Simulation summary

formula, space group, method, remark, Cd2Si2PSbAs2–Cd2Ge2PSbAs2 mixing energy (C2 endmembers as reference) [meV atom⁻¹]
ordered CdSi0.5Ge0.5P0.5Sb0.5As, "P1, no. 1", DFT-LDA, doubtful: it includes the strain energy of another functional's geometry, 0.014